{"formula": "MnTe2", "sg": "Pa-3", "xc": "DFT-PBE", "crystal density [g/cm^3]": 7.006, "measured": "density = 6.15 g/cm³ (from lattice constant)"}
{"formula": "CdSnO₃", "sg": "C2/m", "xc": "DFT-PBE", "crystal density [g/cm^3]": 6.580, "mean distance to the closest neighbouring atom [Å]": 2.097, "lattice constant b [Å]": 3.315, "unit-cell parameter c [Å]": 6.879, "cell angle beta (conventional cell) [°]": 100.9, "average bond length from Cd to its 4 closest atoms [Å]": 2.222, "measured": "CdSnO3 (perovskite type, Pnma): density = 7.615 g/cm³ (X-ray cell volume)"}
{"formula": "Hf₃C₂N", "sg": "Immm", "xc": "DFT-PBEsol", "crystal density [g/cm^3]": 13.31, "mean distance to the closest neighbouring atom [Å]": 2.278, "a [Å]": 3.234, "lattice constant b [Å]": 4.562, "unit-cell parameter c [Å]": 9.701, "average bond length from N to its 6 closest atoms [Å]": 2.290}
{"formula": "spinel CdAl2O4", "sg": "Fd-3m", "xc": "DFT-PBEsol", "crystal density [g/cm^3]": 5.170, "mean distance to the closest neighbouring atom [Å]": 1.970, "a [Å]": 8.396, "average bond length from Cd to its 4 closest atoms [Å]": 2.104}
{"formula": "Zr₂CoNi₃Si₄", "sg": "C222", "xc": "DFT-r2SCAN", "crystal density [g/cm^3]": 6.492, "mean distance to the closest neighbouring atom [Å]": 2.376, "a [Å]": 5.306, "lattice constant b [Å]": 9.619, "unit-cell parameter c [Å]": 5.311, "average bond length from Zr to its 16 closest atoms [Å]": 2.975}
{"formula": "NaTaSO2", "sg": "P4/mmm", "xc": "DFT (LDA)", "crystal density [g/cm^3]": 6.018, "mean distance to the closest neighbouring atom [Å]": 2.204, "average bond length from O to its 2 closest atoms [Å]": 1.941, "average bond length from S to its 2 closest atoms [Å]": 2.454}
{"formula": "Fe7WNi2", "sg": "Amm2", "xc": "DFT-PBEsol", "crystal density [g/cm^3]": 10.19, "mean distance to the closest neighbouring atom [Å]": 2.434, "a [Å]": 3.029, "lattice constant b [Å]": 3.847, "unit-cell parameter c [Å]": 19.36, "average bond length from Fe to its 8 closest atoms [Å]": 2.452}
{"formula": "ordered Si₀.₆₂₅Ge₀.₃₇₅", "sg": "Cm", "xc": "DFT-r2SCAN", "crystal density [g/cm^3]": 3.401, "mean distance to the closest neighbouring atom [Å]": 2.363, "a [Å]": 14.06, "lattice constant b [Å]": 3.903, "unit-cell parameter c [Å]": 6.428, "cell angle beta (conventional cell) [°]": 97.08}